1. Ti4S5Te3 (P3m1), uniaxial strain ∥ [11-20]: +2.4%: rVV10 (remark: without LO-TO splitting) top optical phonon 336 cm-1
2. Ga3AlBAs5 (R3m): r2SCAN meta-GGA (remark: doubtful: the gap is so narrow that the bands may be inverted) hole mass (harmonic mean over directions) 0.142 m_e
3. Ca2CuAl7 (P4mm): HSE06 hybrid DFT energy of formation -0.28 eV/atom
4. Mg2InNbO6 (R3): r2SCAN meta-GGA energy of formation -2.69 eV/atom
5. CsCdTlF4 (I4mm): GW (G0W0@PBEsol) calculated band gap 6.22 eV
6. Pd2Te2IBr3 (Pm): HSE06 hybrid DFT calculated smallest direct gap 1.099 eV
7. Au4Si (I-42m), -4.5% axial strain along [110] at fixed cross-section: r2SCAN+D3(BJ) density of states within about 0.2 eV of the Fermi level 0.113 states/eV per atom, energy relative to the unstrained cell 17.88 meV/atom, uniaxial stress, positive in tension -7.991 GPa
8. Ba5P4 (Cmce), (001) in-plane biaxial strain of -1.5%: HSE06 hybrid DFT calculated smallest direct gap 1.779 eV
9. Hf3Ge (Pm-3m): vdW-DF-C09 density of states within about 0.2 eV of the Fermi level 0.882 states/eV per atom, mean Fermi velocity 3.738 10⁵ m/s
10. D022 vanadium trialuminide, [100]–[001] shear strain: +6.75%: HSE06 hybrid DFT lowest optical phonon at the zone centre (negative if imaginary) 219.4 cm⁻¹
11. TiCoIrSn (I-4m2): r2SCAN meta-GGA density 11.74 g/cm³, mean distance to the nearest neighbour 2.712 Å, lattice constant a 4.043 Å, lattice constant c 7.233 Å, mean distance from the Co site to its 12 nearest neighbours 2.761 Å
12. CaCo2O6 (P-31m), uniaxial strain ∥ [11-20]: +1.5%: r2SCAN+rVV10 (remark: doubtful: the cells may differ in a second way, such as a distortion that only some of them made, so their differences needn't come from the stated change) density of states within about 0.2 eV of the Fermi level 0.483 states/eV per atom
13. KLaIn2Br6 (R3): r2SCAN+rVV10 (remark: doubtful) hole mass (harmonic mean over directions) 2.135 m_e
14. IrAl7 (Pmmm): DFT (PBEsol) volume 15.2 Å³/atom
15. Al5P3Sb2 (R3m), -3% biaxial strain in the (10-10) plane: r2SCAN+D3(BJ) energy relative to the unstrained cell 21.15 meV/atom, mean in-plane stress, positive in tension -4.887 GPa
16. LaPdMnGe2 (I-4m2), 20 GPa: DFT-LDA density of states within about 0.2 eV of the Fermi level 0.748 states/eV per atom, largest spin moment on one atom 0.001 μB